At the r²SCAN+rVV10 level, one N2 molecule in normal-density amorphous SiO₂ generated by bond switching (at the bottleneck of one simulation cell, within a ring of 8 Si and 8 O, centered 2.03 Å from the nearest atom of the unperturbed glass, shortest contact N···O 2.52 Å) (remark: this method missed its lab check on average over such films; the glass is a bond-switching model; the top is approximate, as no saddle converged) shows an overall permeation barrier along the optimal minimum-energy path (MEP) through the glass, referenced to the isolated gas species of 0.98 eV, an energy barrier for diffusion along the easiest path through the glass (highest point minus lowest-energy site) of 1.26 eV and a zero-point contribution to the permeation barrier of 0.05 eV.